DFT results

CdTe (space group F-43m) doped with 9.0×10²⁰ cm⁻³ In occupying 6.25% of the Cd sublattice, periodically repeated neutral impurity, at the pure host's r2SCAN+rVV10 lattice constants, SOC not included by TASK on r2SCAN geometries (remark: not checked against measurements; its carriers are neither clearly free nor bound) → mean energy of the minority-spin In s level in the conduction band (above the valence band edge) 2.42 eV, bottom of the minority-spin In s level in the conduction band (above the valence band edge) 2.27 eV, top of the minority-spin In s level in the conduction band (above the valence band edge) 2.47 eV, filling of the minority-spin In s level in the conduction band 0.0 %, share on In of the minority-spin In s level in the conduction band 34 %